Computed values

the aqueous ionization of [Ce(H3SiO4)2(H2O)6]⁺ to [Ce(H3SiO4)2(OH)(H2O)4] and H⁺ accompanied by H2O loss (ligand, in any protonation state: silicate) was studied in PBE0-D3(BJ)/SMD//B3LYP-D4 with 12 explicit outer waters (remark: the same calculation in ωB97M-V/SMD missed its lab check; the method's mean absolute error on like measurements is 2.2 log units), where its pKa at 25 °C equals 8.7. the aqueous acid–base equilibrium [FeCl2(H2O)4] ⇌ [FeCl2(OH)(H2O)2]⁻ + H⁺ + H2O was studied in PBE0-D3(BJ)/SMD//B3LYP-D4 with no outer waters and a literature proton hydration energy (remark: the same calculation in ωB97M-V/SMD missed its lab check; the method's mean absolute error on like measurements is 4.1 log units), where its pKa at 25 °C equals 8.3.